Computed values

We ran PBE on Mn2Fe2Pt5Ni7 [P2, no. 3] (remark: doubtful: it includes the strain energy of another functional's geometry) and found that its ΔH_mix relative to Fe4Pt5Ni7 (Cmm2) and Mn4Pt5Ni7 (Cmm2) is -5.341 meV atom⁻¹.